compound	space group	observed	theory	result
Cu₂NiPd₄	#12	-	DFT (r2SCAN)	ρ 10.73 g/cm3; mean nearest-neighbor separation 2.563 Å; cell parameter a 8.585 Å; b lattice parameter 3.855 Å; c lattice constant 5.748 Å; angle between the a and c axes of the conventional cell 95.62 °
NaSrBO₃ (sodium strontium orthoborate)	#12	NaSrBO3 (P21/c): density = 3.824 g/cm³ (X-ray density, powder X-ray diffraction)	DFT (PBEsol)	ρ 3.870 g/cm3; mean nearest-neighbor separation 1.726 Å; cell parameter a 9.140 Å; b lattice parameter 5.411 Å; c lattice constant 6.029 Å; angle between the a and c axes of the conventional cell 102.8 °
Mg₃Zn₅S₃O₂SeTe₂	#25	-	DFT (r2SCAN)	ρ 4.359 g/cm3; mean nearest-neighbor separation 2.240 Å; cell parameter a 3.905 Å; b lattice parameter 7.769 Å; c lattice constant 10.82 Å; mean Zn NN distance 2.111 Å
Ir₅RhPt₂Al₈	#69	-	DFT (r2SCAN)	ρ 12.68 g/cm3; mean nearest-neighbor separation 2.595 Å; mean interatomic distance between rhodium and its 14 nearest neighbouring atoms 2.780 Å; mean interatomic distance between iridium and its 14 nearest neighbouring atoms 2.787 Å
Fr3CuAg2Sb2	C2/m	-	hybrid DFT (HSE06)	ρ 6.286 g/cm3; mean nearest-neighbor separation 3.140 Å; cell parameter a 11.91 Å; b lattice parameter 6.861 Å; c lattice constant 8.772 Å; angle between the a and c axes of the conventional cell 118.6 °
Ta4TiPt3	Cmmm	-	DFT (r2SCAN)	ρ 17.01 g/cm3; mean nearest-neighbor separation 2.786 Å; cell parameter a 7.660 Å; b lattice parameter 8.419 Å; c lattice constant 4.108 Å; mean interatomic distance between tantalum and its 12 nearest neighbouring atoms 2.868 Å
Mg₄Sc₃TiRh₄Pt₄	#111	-	DFT (r2SCAN)	ρ 9.669 g/cm3; mean nearest-neighbor separation 2.695 Å; cell parameter a 6.422 Å; c lattice constant 6.129 Å; mean interatomic distance between scandium and its 14 nearest neighbouring atoms 2.930 Å; mean interatomic distance between titanium and its 14 nearest neighbouring atoms 2.884 Å
Cd₅Pb₃Sn₂Se₄Te₆	#5	-	DFT (r2SCAN)	ρ 7.099 g/cm3; mean nearest-neighbor separation 2.911 Å; cell parameter a 7.566 Å; b lattice parameter 21.59 Å; c lattice constant 7.589 Å; angle between the a and c axes of the conventional cell 109.2 °
BaLuAuTe₃	#63	-	DFT (PBEsol)	ρ 8.227 g/cm3; mean nearest-neighbor separation 2.911 Å; cell parameter a 4.378 Å; b lattice parameter 14.71 Å; c lattice constant 11.19 Å; mean interatomic distance between lutetium and its 6 nearest neighbouring atoms 3.039 Å
Sc4Cu4Al4In3Sn	Immm	-	DFT (r2SCAN)	ρ 5.864 g/cm3; mean nearest-neighbor separation 2.902 Å; cell parameter a 8.242 Å; b lattice parameter 8.274 Å; c lattice constant 8.348 Å; mean interatomic distance between tin and its 12 nearest neighbouring atoms 2.941 Å
FeCo₄Pd₅PtCu	#6	-	DFT (r2SCAN)	ρ 11.18 g/cm3; mean nearest-neighbor separation 2.632 Å; c lattice constant 10.90 Å; angle between the a and c axes of the conventional cell 90.00 °; mean interatomic distance between platinum and its 12 nearest neighbouring atoms 2.670 Å; mean interatomic distance between palladium and its 12 nearest neighbouring atoms 2.668 Å
HfTiSnSe6	Cm	-	HSE06+D3	ρ 6.018 g/cm3; mean nearest-neighbor separation 2.592 Å; cell parameter a 14.25 Å; b lattice parameter 3.698 Å; c lattice constant 8.965 Å; angle between the a and c axes of the conventional cell 106.9 °
Ag₃Au₃O₄	#166	-	DFT (r2SCAN)	ρ 9.799 g/cm3; mean nearest-neighbor separation 2.024 Å; cell parameter a 6.566 Å; c lattice constant 13.32 Å; mean interatomic distance between silver and its 2 nearest neighbouring atoms 2.027 Å; mean interatomic distance between gold and its 2 nearest neighbouring atoms 2.021 Å
FeCoPt₆Cu₈	#2	-	DFT (r2SCAN)	ρ 14.08 g/cm3; mean nearest-neighbor separation 2.607 Å; cell parameter a 5.334 Å; b lattice parameter 5.335 Å; c lattice constant 8.655 Å; mean interatomic distance between cobalt and its 12 nearest neighbouring atoms 2.634 Å
ordered Ba₀.₇₅Sr₀.₂₅Se₀.₇₅Te₀.₂₅	#47	-	DFT (r2SCAN)	ρ 4.836 g/cm3; mean nearest-neighbor separation 3.295 Å; cell parameter a 4.721 Å; b lattice parameter 6.650 Å; c lattice constant 9.452 Å; mean interatomic distance between barium and its 6 nearest neighbouring atoms 3.346 Å
Hf₆ReW₂Pt₃	#65	-	DFT (r2SCAN)	ρ 17.04 g/cm3; mean nearest-neighbor separation 2.842 Å; cell parameter a 4.712 Å; b lattice parameter 14.13 Å; c lattice constant 6.470 Å; mean interatomic distance between rhenium and its 8 nearest neighbouring atoms 2.831 Å
Al₆N₄AsP	#8	-	DFT (r2SCAN)	ρ 3.398 g/cm3; mean nearest-neighbor separation 1.989 Å; cell parameter a 5.788 Å; b lattice parameter 10.22 Å; c lattice constant 5.352 Å; angle between the a and c axes of the conventional cell 90.09 °
Mo₄Rh₈CoNi₃	#8	-	DFT (r2SCAN)	ρ 11.23 g/cm3; mean nearest-neighbor separation 2.614 Å; cell parameter a 10.71 Å; b lattice parameter 8.540 Å; c lattice constant 5.383 Å; angle between the a and c axes of the conventional cell 120.1 °
Cs₂AgCoI₂Cl₄	#12	-	hybrid DFT (HSE06)	ρ 3.933 g/cm3; mean nearest-neighbor separation 2.651 Å; cell parameter a 12.68 Å; b lattice parameter 7.827 Å; c lattice constant 7.104 Å; angle between the a and c axes of the conventional cell 97.25 °
ordered Bi₂Te₁.₅Se₀.₅S	#8	-	HSE06+D3	ρ 7.354 g/cm3; mean nearest-neighbor separation 2.946 Å; cell parameter a 20.29 Å; b lattice parameter 4.200 Å; c lattice constant 7.270 Å; angle between the a and c axes of the conventional cell 96.95 °
Y₄Ni₃PdSi₂	#8	-	DFT (r2SCAN)	ρ 6.279 g/cm3; mean nearest-neighbor separation 2.595 Å; cell parameter a 6.683 Å; b lattice parameter 8.487 Å; c lattice constant 6.686 Å; angle between the a and c axes of the conventional cell 104.4 °
Ta₃WAl₁₂	#71	-	DFT (r2SCAN)	ρ 7.073 g/cm3; mean nearest-neighbor separation 2.698 Å; cell parameter a 5.406 Å; b lattice parameter 8.435 Å; c lattice constant 10.82 Å; mean interatomic distance between tantalum and its 12 nearest neighbouring atoms 2.801 Å
Bi₃SbGe₂O₁₀	#1	-	DFT (r2SCAN)	ρ 7.487 g/cm3; mean nearest-neighbor separation 1.941 Å; cell parameter a 5.358 Å; b lattice parameter 5.502 Å; c lattice constant 8.358 Å; mean interatomic distance between bismuth and its 6 nearest neighbouring atoms 2.388 Å
ZrSnSe3Te	Cc	-	rev-vdW-DF2	ρ 5.610 g/cm3; mean nearest-neighbor separation 2.701 Å; cell parameter a 13.39 Å; b lattice parameter 7.905 Å; c lattice constant 6.714 Å; angle between the a and c axes of the conventional cell 106.8 °